Calculated properties

LDA on r2SCAN+rVV10 geometries gives a free-standing (111) film of 5 cation layers cut from non-polar orthorhombic (Pbcn) Hf0.5Zr0.5O2 (indexed on a 4.9 × 5.7 × 5.2 Å cell, Hf and Zr in alternate planes, with 4 H2O taken up on each face per 48 Å² cell) (remark: the same calculation in r2SCAN+rVV10 missed its lab check; the bare film is only metastable) a [E(slab + n H2O) − E(bare slab) − n E(H2O)]/n of -1.656 eV.